{"formula": "amorphous multicomponent oxide with In, Ga and Zn cations in a mole ratio of 3:1:2", "case": "O atom (bonded to 2 In and 2 Zn at 1.98 to 2.16 Å), sample 6, generated by quenching, no defect introduced", "xc": "HSE06 on r2SCAN geometries", "remark": "such values missed their lab check; a learned potential made the glass", "¹⁷O quadrupole coupling constant (C_Q) [MHz]": 2.84}
{"formula": "a-InGaZnO4", "case": "O atom (neighbours Zn at 2.04 Å (which has 4 O), In at 2.08 Å (4 O), In at 2.29 Å (6 O), In at 2.45 Å (5 O); 2.83 Å from the defect) at an O vacancy holding one H (charge +1; as H on metal; the missing O was bonded to 1 In and 2 Zn; nearest metals Zn at 2.0 Å, In at 2.1 Å, Zn at 2.3 Å, Ga at 2.8 Å and Ga at 3.0 Å)", "xc": "HSE06 on r2SCAN geometries", "remark": "such values missed their lab check; a learned potential made the glass", "¹⁷O quadrupole coupling constant (C_Q) [MHz]": 3.41, "asymmetry ηQ of the quadrupole coupling tensor": 0.65}